Calculated properties

Within r2SCAN, the (112̄0) face of Cr₂RhN (R3m, no. 160) (slab thickness = 8.0 Å) is found to have a surface formation energy of 2.67 J/m2.